{"formula": "cubic Ag", "sg": "Im-3m, cubic", "xc": "MACE-MPA-0 (machine-learned potential)", "energy relative to fcc [meV atom⁻¹]": 24.09}